* Ni8SnAs2 [P-1, No. 2], (100)-oriented surface, film thickness 8.2 Å: HSE06 hybrid DFT calculated band gap 0.00 eV
* Ti4IrRh [P4/mmm], (101) surface, 5.8 Å film: optB88-vdW work function Φ 2.86 eV
* A15 Ta3Sn, Y-on-Ta substitution, 1 in every 24 substituted: SevenNet-l3i5 (machine-learned potential) substitution energy E_sub 0.79 eV
* Mg4Au5Cu [P4/mmm], Cd substituting for Mg (8-fold site), 1 in 16: r2SCAN meta-GGA substitution energy E_sub 0.76 eV
* Sc4Pt2AgCu [R-3m], neutral Pt vacancy, 32-atom cell: r2SCAN meta-GGA mean outward relaxation of the nearest neighbours around the defect 0.001 angstrom, maximum atomic displacement in the host lattice 0.052 angstrom
* Nb2MoSe4Te2 [P3m1, No. 156], Ta-on-Nb substitution (site 2 of 2), with 12.5% tantalum: rVV10 (remark: doubtful: the cells may differ in a second way, such as a distortion that only some of them made, so their differences needn't come from the stated change) average distance from the dopant site to its 6 nearest neighbors 2.633 angstrom
* CaWO4 [I41/a], Fe substituting for W, 12.5% Fe: mBEEF total spin magnetic moment of the cell 2 μB, maximum spin magnetic moment on a single atom 1.271 μB
* HfTiMn4 [F-43m], Mo substituting for Ti, 1 in 4: N12 density of electronic states g(E) within roughly 0.4 eV on either side of the Fermi level 1.344 states/eV per atom, degree of spin polarisation around EF 15.18 %, total spin magnetic moment of the cell 9.92 μB, maximum spin magnetic moment on a single atom 0.786 μB
* BaCaAg2Zn2 [P-3m1, No. 164]: HSE06 hybrid DFT density of electronic states g(E) within roughly 0.2 eV on either side of the Fermi level 0.517 states/eV per atom
* RhNiCu2 [R-3m, No. 166], (11-20)-oriented surface, film thickness 6.4 Å: PET-OMat-S (machine-learned potential) E_surf 1.99 J/m²
* Zr6S3Se8Cl, free-standing 2D crystal, middle dopant–dopant configuration: r2SCAN meta-GGA (remark: doubtful) total spin magnetic moment of the cell 0.492 μB, maximum spin magnetic moment on a single atom 0.050 μB, energy of the pair relative to the two isolated defects 0.187 eV
* Ti3TaAl2N2 [P3m1, No. 156], neutral Al vacancy defect (next to 6 Al and 6 Ti), 32-atom simulation cell, with respect to the elemental phases: DFT (PBEsol) defect formation enthalpy ΔHf 3.30 eV
* V2Ru [Cmcm, No. 63], (010)-oriented surface, film thickness 12.6 Å: MS-B86bl (remark: doubtful: it includes the strain energy of another functional's geometry) E_surf 2.61 J/m²
* Ru2PtNiAl4 [R-3m, No. 166], (11-20)-oriented surface, film thickness 4.2 Å: r²SCAN+rVV10 density of electronic states g(E) within roughly 0.2 eV on either side of the Fermi level 0.643 states/eV per atom
* Cs4Sb2O5 [Cm], neutral O vacancy (3-fold site), 44-atom cell, from the pure elements: HSE06 hybrid DFT (remark: doubtful: it includes the strain energy of another functional's geometry) defect formation enthalpy ΔHf 3.26 eV
* NaCrSe2 [R3m, No. 160], (11-20)-oriented surface, film thickness 9.3 Å: HSE06 hybrid DFT calculated band gap 0.78 eV
* TiNiCuZn [F-43m, No. 216], Pt-on-Cu substitution, 1 in every 8 substituted: DFT-LDA density of electronic states g(E) within roughly 0.4 eV on either side of the Fermi level 0.680 states/eV per atom
* CrAu5 [Cmmm, No. 65], neutral Cr vacancy defect, in the gold-rich limit, using a cell of 24 atoms: DFT (PBEsol) defect formation enthalpy ΔHf 0.50 eV
* Pd5Sn2 [C2/c, No. 15], In-on-Sn substitution, 1 in every 8 substituted: DFT (PBEsol) density of electronic states g(E) within roughly 0.4 eV on either side of the Fermi level 0.392 states/eV per atom
* InBi, (010) film, about 8 Å thick (on the ordered crystal's own axes): TASK (remark: doubtful: the run may have ended in a false, metastable or unconverged electronic or spin state) density of electronic states g(E) within roughly 0.2 eV on either side of the Fermi level 0.551 states/eV per atom
* Cs2CuNiAs2 [P1, No. 1]: DFT (PBEsol) alloy formation enthalpy from the C2/m parent compounds CsCuAs and CsNiAs 5.901 meV per atom
* Ga2AlAs2Sb [Pm, No. 6], neutral As vacancy defect (site 4 of 4), periodic cell with 24 atoms: optPBE-vdW (remark: doubtful) total spin magnetic moment of the cell 0.216 μB, maximum spin magnetic moment on a single atom 0.011 μB
* Ti8PbO9 [R3m, No. 160], two widely spaced dopants: HSE06 hybrid DFT density of electronic states g(E) within roughly 0.4 eV on either side of the Fermi level 0.206 states/eV per atom
* MgRu2Ge2 [P4/mbm], neutral Mg-on-Ge antisite, 30-atom cell, from the pure elements: HSE06 hybrid DFT (remark: doubtful: it includes the strain energy of another functional's geometry) defect formation enthalpy ΔHf -0.04 eV